Formula & System & Functional & Remark & Result \\
\hline
decomposition of surface-bound CHCHCC to surface-bound C$_{2}$H$_{2}$ and C2 on silicon-terminated CoSi$_{2}$(111) & - & optB88-vdW//rev-vdW-DF2 & the same calculation in rev-vdW-DF2 missed its lab check & activation energy from the adsorbed reactant 1.07 eV \\
baddeleyite-type HfO$_{2}$ & N$_{O}$, threefold O site, charge -1, no free-carrier scattering, 1e20 defects/cm³, axes a < b < c & HSE06 (partly with r2SCAN force constants) + T-matrix and Boltzmann transport & the same calculation in r2SCAN missed its lab check on dopants that give free carriers; the defect's scattering is probably a little low; the host's anharmonic force constants fit less well than usual & lattice contribution to the thermal conductivity parallel to a at 300 K 13.0 W m⁻¹ K⁻¹; lattice thermal conductivity along the b axis at 300 K 13.9 W m⁻¹ K⁻¹; lattice thermal conductivity perpendicular to the ab plane at 300 K 11.1 W m⁻¹ K⁻¹ \\